Calculated properties

Calculations on the (10-10) surface of HfTiSi (space group P-62m) (12.0 Å film) with rev-vdW-DF2 (remark: doubtful: it includes the strain energy of another functional's geometry) yield a surface formation energy of 2.6 J/m2.